LAK run on MgY3C in Pm-3m finished: volume per atom = 25.5 Å3/atom
SevenNet-0 (machine-learned potential) run on La4Ga2Si5Ge in C2 finished: volume per atom = 22.5 Å3/atom
HSE run on MgHg2Zn3Te6 in P3m1, -1.2% uniaxial strain along [0001] finished: avg. transverse strain εT = 0.315 %
HSE06@PBE run on SrZnAsF in P4/nmm finished: calculated electronic band gap = 1.48 eV
GGA-PBEsol run on Ga6As5Sb in P3m1 finished: lowest optical phonon frequency at Γ (imaginary shown as negative) = 33.44 cm-1, lattice thermal conductivity (κxx + κyy + κzz)/3 at room temperature = 18.73 W/(m·K), lattice thermal conductivity perpendicular to the c axis at room temperature = 21.65 W/(m·K), orientation-averaged phonon thermal conductivity at room temperature for isotopically pure material = 19.05 W/(m·K)
GGA-PBEsol run on BaZrN2 in I-42d finished: volume per atom = 18.9 Å3/atom
vdW-DF-cx run on Cd2HgBe2Se5 in R3m (remark: doubtful: it includes the strain energy of another functional's geometry) finished: formation enthalpy = -0.45 eV/atom
GFN1-xTB (tight binding) run on W in Pm-3n, +1.2% biaxial strain in the (110) plane finished: lowest optical phonon frequency at Γ (imaginary shown as negative) = 33.52 cm-1
B1WC run on Ag2Ga2TeS3 in C2 finished: calculated electronic band gap = 1.79 eV
r²SCAN run on orthorhombic CdP2, -0.5% uniaxial strain along [010] finished: static dielectric constant = 10.6
GGA-PBEsol run on TaV3WRu in Imm2 finished: aggregate compressional wave velocity VP = 5.565 km/s, shear sound speed (polycrystalline) = 2.817 km/s, θD from the mean sound velocity = 388.2 K
WC run on AgGaGe5 in P4/mmm finished: density of states N(E) averaged over approximately EF ± 0.2 eV = 0.395 states/eV per atom